N on Si's site near the interface of pseudomorphic Si0.75Ge0.25 on Si(001) (7.9 Å into the Si0.75Ge0.25 from interface 1) was studied in HISS (remark: one site in one model; the same calculation in HSE06 missed its lab check), where its transition level above valence band of Si0.75Ge0.25 (+1/0) equals 0.19 eV and its transition level above valence band of Si0.75Ge0.25 (0/-1) equals 0.84 eV.
Within HISS, B on Si's site with added H near the interface of SiO2 on Si0.75Ge0.25(001) strained to Si (in the Si0.75Ge0.25, 3.5 Å away from interface 1) (remark: one site in one model; one charge is only metastable; its depth differs with its charge; the same calculation in HSE06 missed its lab check) is found to have a transition level above valence band of Si0.75Ge0.25 (-1/-2) of 1.57 eV.